[DFT-r2SCAN] AlN, layered hexagonal, buckling suppressed by constraint, Zr dopant on 6.25% and compensating V_cation on 2.08% of cation sites, stress-free, one quasi-random Al44Zr3N48 cell (remark: not checked against measurements): energy relative to the wurtzite phase = 165.8 meV per formula unit
[r²SCAN+rVV10] GaN, layered hexagonal, buckling suppressed by constraint, In dopant on 41.7% of cation sites, stress-free, one quasi-random Ga28In20N48 cell (remark: not checked against measurements): energy relative to the wurtzite phase = 397.8 meV per formula unit
[r²SCAN+rVV10] ZB AlN containing 16.7% scandium (cation basis), stress-free, one quasi-random Al40Sc8N48 cell (remark: not checked against measurements): energy relative to the wurtzite phase = 43.2 meV per formula unit
[DFT (LDA)] ZnO in the NaCl (B1) structure containing 33.3% cadmium on the metal sites, stress-free, one quasi-random Zn32Cd16O48 cell (remark: the same calculation in r2SCAN+rVV10 missed its lab check): energy relative to the wurtzite phase = 148.8 meV per formula unit
[DFT-PBEsol] In-doped zinc-blende ZnO (4.17% of cation sites) with 2.08% compensating cation vacancies, stress-free, one quasi-random Zn45In2O48 cell (remark: not checked against measurements): energy relative to the wurtzite phase = 15.3 meV per formula unit
[HSE06 on r²SCAN+rVV10 geometries] layered hexagonal AlN (layers constrained to be planar) with 25% of the cations replaced by Sc atoms that fill adjacent basal planes one after another, stress-free, Al36Sc12N48 cell (remark: not checked against measurements): energy relative to the wurtzite phase = 124.3 meV per formula unit
[HSE06 on r²SCAN+rVV10 geometries] layered hexagonal (held flat) Al0.67Sc0.33N with B on 16.7% of the cation sites, stress-free, one quasi-random Al24Sc16B8N48 cell (remark: not checked against measurements): energy relative to the wurtzite phase = 193.7 meV per formula unit
[HSE06 on r²SCAN+rVV10 geometries] layered hexagonal (held flat) GaN with Nd on 8.33% of the cation sites, stress-free, one quasi-random Ga44Nd4N48 cell (remark: not checked against measurements): energy relative to the wurtzite phase = 431.1 meV per formula unit